DFT results

CoLa2N3 [Immm]; DFT-r2SCAN; absorptive part of the interband relative permittivity at 3 eV: 6.6; absorptive part of the interband relative permittivity at 5 eV: 9.3
Cu3Ge4La2Zn [P-4m2]; DFT-r2SCAN; absorptive part of the interband relative permittivity at 0.5 eV: 79; absorptive part of the interband relative permittivity at 0.75 eV: 40; absorptive part of the interband relative permittivity at 1 eV: 23; absorptive part of the interband relative permittivity at 1.25 eV: 16; absorptive part of the interband relative permittivity at 1.5 eV: 17; absorptive part of the interband relative permittivity at 2 eV: 21
Ga6PtRh5 [Immm]; DFT-r2SCAN; absorptive part of the interband relative permittivity at 0.5 eV: 20; absorptive part of the interband relative permittivity at 0.75 eV: 12; absorptive part of the interband relative permittivity at 1 eV: 12; absorptive part of the interband relative permittivity at 1.25 eV: 14; absorptive part of the interband relative permittivity at 1.5 eV: 14; absorptive part of the interband relative permittivity at 2 eV: 12
Ti8C3N3S2 [P-3m1]; DFT-r2SCAN; absorptive part of the interband relative permittivity at 0.5 eV: 71; absorptive part of the interband relative permittivity at 0.75 eV: 52; absorptive part of the interband relative permittivity at 1 eV: 52; absorptive part of the interband relative permittivity at 1.25 eV: 36; absorptive part of the interband relative permittivity at 1.5 eV: 27; absorptive part of the interband relative permittivity at 2 eV: 14
RhPtGa3 [Immm]; DFT-r2SCAN; absorptive part of the interband relative permittivity at 0.5 eV: 70; absorptive part of the interband relative permittivity at 0.75 eV: 61; absorptive part of the interband relative permittivity at 1 eV: 38; absorptive part of the interband relative permittivity at 1.25 eV: 27; absorptive part of the interband relative permittivity at 1.5 eV: 22; absorptive part of the interband relative permittivity at 2 eV: 18
Si2Ti2W [P4/mbm]; DFT-r2SCAN; absorptive part of the interband relative permittivity at 3 eV: 18; absorptive part of the interband relative permittivity at 5 eV: 8.4
Au2Ca3In4 [C2/m]; DFT-r2SCAN; absorptive part of the interband relative permittivity at 3 eV: 9.8; absorptive part of the interband relative permittivity at 5 eV: 5.0
CuGa5O8 [F-43m]; DFT-r2SCAN; absorptive part of the interband relative permittivity at 0.5 eV: 2.8; absorptive part of the interband relative permittivity at 0.75 eV: 0.87; absorptive part of the interband relative permittivity at 1 eV: 0.47; absorptive part of the interband relative permittivity at 1.25 eV: 0.33; absorptive part of the interband relative permittivity at 1.5 eV: 0.27; absorptive part of the interband relative permittivity at 2 eV: 0.17